Simulation summary

α-molybdenum trichloride, neutral Mo vacancy (V_Mo), 32-site supercell / PBE / M_tot per cell: 0.001 Bohr magnetons / maximum site-projected spin moment: 1.758 Bohr magnetons
WMoSe4 (C2/m), sheet, 2 layers / LDA / E_vac − E_CBM: 4.14 eV